r²SCAN gives ThMo6Te8 (R-3, #148) a shear modulus of 40 GPa and a Young's modulus of 101 GPa.
As measured, CaAl4O7 (C2/c) has a formation enthalpy of -3999 kJ/mol (grossite, 298 K). r2SCAN+rVV10 predicts that grossite (CaAl4O7) has a formation energy of -3.35 eV/atom.
r2SCAN+rVV10 gives BiAlO3 (P21/c) a bulk modulus of 68 GPa.
r2SCAN+U gives Ba4La8Zn3SnO20 (P2, #3) a volume of 15.8 Å³/atom.